RS-DDH run on USeO5 in P21/m, No. 11 finished: theoretical widest gap near the Fermi level = 4.524 eV, theoretical gap between filled and empty levels = 4.524 eV
BEEF-vdW run on BaAuGe in P213 finished: density of states within about 0.4 eV of the Fermi level = 0.493 states/eV per atom
LDA run on Bi3GaO6 in P21/c, No. 14, (001) surface plane, 8.1 Å slab finished: ionization energy = 5.43 eV
MACE-MPA-0 (machine-learned potential) run on Pd3Ag in P63/mmc, No. 194, (0001) surface plane, 6.9 Å slab finished: surface energy = 1.14 J/m²
HSE12s run on Rb2Co2NiS4 in Fmmm, No. 69, (110) surface plane, 7.3 Å slab (remark: doubtful: it includes the strain energy of another functional's geometry) finished: surface energy = 0.60 J/m²
PBEsol run on Y5Ir2 in C2/c, No. 15, (001) surface plane, 3.5 Å slab finished: theoretical band gap = 0.00 eV
SCAN run on CsKLi2TiSe4 in P2, No. 3 (remark: doubtful: it includes the strain energy of another functional's geometry) finished: energy of mixing from K2Li2TiSe4 and Cs2Li2TiSe4 in the C222 structure = 3.460 meV/atom
r2SCAN run on Cu3Au-type Pd3Sn, bismuth dopant on a palladium site (Bi_Pd), 1 in every 24 substituted finished: lattice constant a = 4.039 Å, mean distance from the doped site to its 12 nearest neighbours = 2.935 Å, change in volume per atom = 2.772 %
PBEsol run on PtZn3, slab cut parallel to the (100) plane, ca. 8 Å thick, outermost platinum exchanged for nickel finished: mean distance to the nearest neighbour = 2.525 Å, height between the outermost atoms = 5.545 Å, distance from a replaced site to the nearest atom of the rest of the film = 2.452 Å
HSE06 run on CaLa2O4 in Fd-3m, Cl substituting for O, 1 in 16 finished: lattice constant a = 10.18 Å, mean distance from the doped site to its 4 nearest neighbours = 2.880 Å, change in volume per atom = 1.525 %
HISS+SOC run on W2Mo3S9Se in Cm finished: theoretical band gap = 1.49 eV
mBEEF run on AgGa2Al3 in C2/m, No. 12, (010) surface plane, 8.7 Å slab finished: work function = 4.17 eV
PET-OMAD-S (machine-learned potential) run on MgZn3Se3Te in P3m1, No. 156, (11-20) surface plane, 6.2 Å slab finished: surface energy = 0.35 J/m²
HISS run on InAl2P3 in Cc, No. 9, (010) surface plane, 17.8 Å slab finished: theoretical band gap = 2.26 eV
r2SCAN run on RbBe4As3 in P4/mmm, neutral Be interstitial, 64-atom cell, from the pure elements (remark: doubtful) finished: formation energy = 3.65 eV
HSE06 run on Ti2GeN in R-3m, No. 166, neutral nitrogen vacancy defect (Vac_N), supercell of 28 atoms finished: density of states within about 0.4 eV of the Fermi level = 0.476 states/eV per atom